Simulation summary

Q: What does r2SCAN+U give for lanthanum copper cobalt oxide (LaCu3Co4O12) (space group Im-3)?
A: The average electron effective mass is 1.70 m0.